We ran r²SCAN ΔSCF on r²SCAN+rVV10 geometries on an O atom (in O4Ru; bonded to Ru, and to C of the surface) of reacted RuO4 (turned into CH3O4Ru (with CH3 from the slab, on Si)) on TMS-functionalized α-cristobalite SiO₂(101) with 2.4 O-TMS and 2.4 OH per nm² (θ = 0.61 nm⁻²) (remark: not checked against measurements; one of several forms of this termination; other products may be lower) and found that its initial-state part of the O 1s shift (relative to O bonded to Ru in gaseous RuO4) is -1.11 eV.
When wurtzite Al0.67Sc0.33N with B on 2.08% of the cation sites (stress-free, one quasi-random Al31Sc16BN48 cell, uniform polarization reversal through the layered hexagonal structure) is calculated with DFT-PBEsol, the spontaneous polarization (half the charge switched along c) is 107.5 μC/cm².
When polar o-ZrO₂ with 6.25% of the cations replaced by Fe and 1.56% of the O sites left vacant as compensation (stress-free, Zr₃₀Fe₂O₆₃ SQS supercell, one configuration) is calculated with r²SCAN+rVV10, the effective coordination number of Fe is 5.3, the mean bond length of Fe is 2.023 Å, the effective coordination number of Zr is 6.6, the mean bond length of Zr is 2.141 Å, the effective coordination number of O is 3.4 and the mean bond length of O is 2.134 Å.
We ran optB88-vdW on rev-vdW-DF2 geometries on an ordered monolayer of the alkyne C8H6 (R-C≡CH → RCC* + ½ H2, R = phenyl) on bare Cu(111) surface (remark: this kind of calculation missed its lab check) and found that its packing density with the lowest energy per molecule (out of 3.64, 4.55 and 5.21) is 4.55 molecules/nm².
When bis(ethylbenzene)molybdenum adsorbed on a full inhibitor layer of trimethoxy(propyl)silane (bound by Si(nPr)(OMe)3 → SiC5H13O2* + CH2O* + ½ H2; 2.0 per nm²), less one molecule per cell, on clean Mo(110) surface (cell footprint 1.54 nm²) is calculated with rev-vdW-DF2//r²SCAN+rVV10 (remark: not checked against measurements), the molecular adsorption energy (negative if bound) is -1.08 eV.
When a Re(Au) center in fcc gold is calculated with DFT-PBEsol (remark: this method missed its lab check), the isotropic principal value of the elastic dipole (positive if it expands the crystal) is -2.3 eV.
We ran DFT (r2SCAN) on a Ga atom (neighbours O at 1.80, 1.83 and 1.84 Å; H at 1.66 Å; nearest metal Zn at 2.91 Å; 1.66 Å from the defect) at an O vacancy holding one H (charge +1; as H on metal; the missing O was bonded to 1 In, 1 Ga and 1 Zn; nearest metals Ga at 2.0 Å, Zn at 2.0 Å, In at 2.5 Å, Zn at 3.2 Å and In at 3.4 Å) in a-InGaZnO₄ (remark: such values missed their lab check; a learned potential made the glass) and found that its quadrupole coupling C_Q of ⁷¹Ga is 13.1 MHz and its field-gradient asymmetry η is 0.62.
We ran hybrid DFT (HSE06) on a Re(Zr) center in monoclinic zirconium oxide (spin magnetic moments of 0 and 1 μB in charge states +3 and +2, respectively) (remark: such values missed their lab check) and found that its relaxation energy (charge +3, from the geometry of charge +2) is 0.87 eV, its Huang Rhys factor (charge +3, from the geometry of charge +2) is 17, its effective phonon energy (charge +3, along the +3/+2 configuration coordinate) is 43 meV, its relaxation energy (charge +2, from the geometry of charge +3) is 0.94 eV, its Huang Rhys factor (charge +2, from the geometry of charge +3) is 19 and its effective phonon energy (charge +2, along the +3/+2 configuration coordinate) is 42 meV.
We ran HSE06 on r²SCAN+rVV10 geometries on polar Pca2₁ HfO₂ with cation-site fractions of 6.25% Lu and 6.25% Nb (stress-free, Hf₂₈Lu₂Nb₂O₆₄ SQS supercell, one configuration) (remark: not checked against measurements) and found that its calculated band gap (counting any defect levels) is 4.7 eV.
When a tetragonal BaTiO₃(001) film (space group P4mm) between two short-circuited SrO-terminated SrMoO₃(001) electrodes (thickness 17 cation planes, terminated by TiO₂, SrMoO₃ in the cubic perovskite structure strained to match the ferroelectric, abrupt junctions, single-domain state) is calculated with r²SCAN+rVV10 (remark: this method missed its lab check; carriers spilled into the film in r2SCAN+rVV10, so barriers and fields reflect a pinned band edge, not the interface; includes any change in the interface's bonding), the change in the electron barrier on polarization switching (pointing away from the electrode minus toward it) is 0.47 eV, the change in the electron barrier on polarization switching (pointing away from the electrode minus toward it, scaled to a thick film) is 0.66 eV and the effective screening length is 0.085 Å.
We ran ωB97M-V//ωB97X-D3(BJ) on the gas-phase dissociation OsOCl4⁻ → OsCl4 + O⁻ (remark: not checked against measurements; a ground state's spin is unsure) and found that its dissociation energy at 0 K is 6.98 eV.
We ran r²SCAN+rVV10 on the reaction HfCp(NMe2)3 → Hf(C5H5)(NMe2)2* + NMe2* (HfCp(NMe2)3 = (cyclopentadienyl)tris(dimethylamido)hafnium) on Ru(0001) slab carrying a complete H adlayer in the fcc hollows (cell footprint 1.01 nm²) (remark: this method missed its lab check on barriers; a lower path may exist; crowded by its periodic images) and found that its transition-state energy (relative to the separated reactants) is 1.04 eV.
When the third transition state in the aqueous cleavage of the Si-Si bond of SiH(SiH3)2-SiH3 (a cluster model of silicon) by F⁻ with NH4⁺ (3 further explicit waters, etchant at 1 mol/L, its parts already together, associative path; at this point: H transfer) is calculated with B3LYP-D4/C-PCM, the Si-Si distance (bond to the leaving group) is 4.282 Å and the magnitude of the imaginary frequency is 318 cm-1.
When the reaction CH3NC(CH3)NCH2* → CH3NC(CH3)NCH* + H* on Al-terminated RuAl(100) is calculated with harmonic transition-state theory on r²SCAN+rVV10//rev-vdW-DF2 (remark: the same calculation in rev-vdW-DF2 missed its lab check on barriers), the log10 of the forward rate constant in s⁻¹ (200 °C) is -1.7, the log10 of the forward rate constant in s⁻¹ (300 °C) is 1.0, the log10 of the forward rate constant in s⁻¹ (400 °C) is 2.9, the log10 of the backward rate constant in s⁻¹ (300 °C, per site at unit coverages) is 8.3 and the log10 of the reaction probability per collision from the gas (300 °C) is 0.0.
We ran DD-PBE0 on HSE06 geometries on a Ti(Hf) center in ordered Hf₀.₅Zr₀.₅O₂ in Pc (polar orthorhombic phase, Hf and Zr in alternate (001) planes, charge +1, spin 1/2, about C1 symmetry, nucleus: Ti with 7 O at 1.89 to 2.30 Å, part of the defect, 2.14 Å from the atom with the most spin) (remark: a lower, rearranged state exists) and found that its net spin on the atom (in its Voronoi cell) is -0.037 electrons.
When the reaction cyclo[CH(SiCl3)CHCHCHCH]* → (Cp)* + SiCl3* on Si-terminated C54-TiSi2(111) is calculated with rev-vdW-DF2 (remark: a lower path, on which other bonds change too, may exist), the Si-C distance in the transition state (breaking bond) is 2.25 Å, the magnitude of the transition state's imaginary frequency (rigid slab) is 85 cm-1, the net Bader charge on the adsorbate in the transition state is -1.14 e and the zero-point correction to the forward barrier is -0.07 eV.
When an O atom (bonded to 3 In; 3.34 Å from the defect) at an O vacancy holding one H (charge +1; as H on metal; the missing O was bonded to 4 In; nearest metals In at 2.0 Å, In at 2.3 Å, In at 2.6 Å, In at 2.7 Å and Ga at 3.4 Å) in amorphous 10:1:1 indium-gallium-zinc oxide is calculated with LAK on r²SCAN geometries (remark: such values missed their lab check; a learned potential made the glass), the quadrupole coupling C_Q of ¹⁷O is 4.47 MHz.
We ran r²SCAN ΔSCF on r²SCAN+rVV10 geometries on a Cl atom (bonded to Hf of the surface) of reacted SiCl2 (split into ClSi (on Hf and O) and Cl (on Hf)) on hydroxylated monoclinic HfO2(-111), with 2.3 terminal OH and 2.3 bridging OH per nm² (coverage 0.76 per nm²) (remark: not checked against measurements; other products may be lower) and found that its core-level Cl 2p3/2 binding-energy shift (relative to Cl bonded to Si in gaseous SiCl2) is -3.27 eV, its initial-state part of the Cl 2p3/2 shift (relative to Cl bonded to Si in gaseous SiCl2) is -2.01 eV and its final-state (screening) part of the Cl 2p3/2 shift (relative to Cl bonded to Si in gaseous SiCl2) is -1.26 eV.
When Si(OH)₃-OSO₂OH(aq) (initial state, bond at the dash not yet attacked) is calculated with ωB97M-V/SMD//B3LYP-D4, the Si-O Wiberg bond order (bond to the leaving group) is 0.59, the intrinsic atomic orbital charge on the central Si is 1.98 e, the intrinsic atomic orbital charge on the leaving O is -0.93 e, the HOMO energy is -11.837 eV and the LUMO energy (may be a diffuse state) is 0.480 eV.
When one Mn atom on free-standing monolayer 1H-MoTe2 with one Mo vacancy (at the transition state for passing through) is calculated with r²SCAN+rVV10 (remark: the spin state depends on the k-mesh), the Hirshfeld moment of Mn is 5.05 μB and the net spin moment is 9 μB.
When a Siᵢ center in diamond-cubic germanium in Fd3̄m (each chemical potential set to the energy per atom of the pure element) is calculated with hybrid DFT (HSE06) (remark: an unsure finite-size correction; a lower state may be missing; not checked against measurements), the formation energy with Fermi level in mid gap is 3.97 eV, the most stable charge with Fermi level in mid gap is 0.00 e, the formation energy with Fermi level at valence band top (charge +2) is 3.41 eV and the formation energy with Fermi level at valence band top (charge 0) is 3.97 eV.
When the N(C)–As(Si) complex in 4H-carborundum (4H polytype, charge 0, on the Si site with 4 C at 1.88 to 1.89 Å and the C site with 4 Si at 1.88 to 1.90 Å, atom: Si with 1 N at 1.77 Å and 3 C at 1.86 to 1.90 Å, 1.8 Å from the defect) is calculated with DFT (r2SCAN), the Bader charge of Si (ground state) is 2.81 e and the change in the Bader charge of Si (from the perfect crystal) is 0.07 e.
We ran HSE06 (partly with r²SCAN force constants) + T-matrix and Boltzmann transport on an Asᵢ center in α-aluminium oxide (direction-averaged, defect charge +3, carrier-phonon scattering not included) (remark: the same calculation in r2SCAN missed its lab check on dopants that give free carriers; the defect's scattering is probably a little low) and found that its threshold defect concentration (lowering the lattice thermal conductivity at 300 K by 10%) is 1.6e+19 cm⁻³ and its threshold defect concentration (lowering the lattice thermal conductivity at 300 K by 50%) is 2.6e+20 cm⁻³.
We ran ωB97X-D3(BJ) on gaseous Ti(NEtMe)4⁻ (doublet, anion of: tetrakis(ethylmethylamido)titanium) and found that its zero-point energy is 11.926 eV.